First-principles data

Compound	Space group	Case	Functional	G (small strain) [GPa]
InP	F-43m	in shear on (110) along [001], other stresses relaxed	r2SCAN	46